According to r2SCAN+rVV10, the etch step (*Si)3CH + H(g) → (*Si)2CH2 + *Si• (H• breaking the C-Si back bond, from the C side) on SiC (4H polytype, (000-1) surface, each top C singly H-terminated) (0.98 nm² supercell) (remark: on the hexagonally stacked one of this polytype's two terraces; charges from the smooth valence density) has a partial charge (Bader) on the reacting silicon at the transition state of 2.66 e, a partial charge (Bader) on the reacting carbon at the transition state of -1.81 e and a partial charge (Bader) on the reacting hydrogen at the transition state of -0.09 e.
At the r2SCAN+rVV10 level, the etch step (*O)3SiCl + HF(g) + H2O(g) → (*O)2SiClF + *OH + H2O(g) (HF breaking the Si-O back bond, with H2O as the proton's relay) on Cl/α-cristobalite SiO₂(101) at a coverage of 4.9 nm⁻² (1.63 nm² supercell) (remark: charges from the smooth valence density) shows a partial charge (Bader) on the reacting silicon at the transition state of 3.19 e and a partial charge (Bader) on the reacting fluorine at the transition state of -0.84 e.